{"formula": "fluorinated anatase TiO2 (001) with terminal F at 4.7 atoms per nm²", "case": "etch step *TiF + HF(g) → *TiF-F + H (on 1 O) (HF splitting its H-F bond), 1.28 nm^2 surface supercell", "xc": "r²SCAN+rVV10", "remark": "the saddle covers only a later part of the step", "Bader charge of the reacting Ti atom at the transition state [e]": 2.41, "Bader charge of the reacting O atom at the transition state [e]": -1.20, "Bader charge of the reacting F atom at the transition state [e]": -0.72, "Bader charge of the reacting H atom at the transition state [e]": 0.70}